1. AlB2-type YB2, point defect Bi(Y), 1 in 8: DFT-LDA mean density of states in a window of roughly ±0.4 eV centred on E_F 0.307 states/eV per atom
2. Zn6Nb2Ti (10-10) (P6/mmm), 18.9 Å film: DFT (PBEsol) E_vac − E_F 4.81 eV